Simulation summary

Ba4PuNb3O12 (barium plutonium niobium oxide) (Im-3m) was studied in DFT-HSE06, where its theoretical band gap equals 0.00 eV.

Ba3U4O12 (barium uranium oxide) (C2/m) was studied in DFT-HSE06, where its theoretical least direct gap equals 2.33 eV.

intermetallic V2CrNi (P4/mmm) was studied in DFT-r2SCAN, where its resistivity times mean free path along worst axis equals 17.4 ×10⁻¹⁶ Ω m² and its spin polarisation of current equals 1 %.

Within r2SCAN+U, Fr2FeF6 (francium iron fluoride) (I4/mmm) is found to have a sizes of spin moments (with spin-orbit coupling, Fe) of 3.27 μB and a net spin moment (with spin-orbit coupling) of 4.00 μB per formula unit.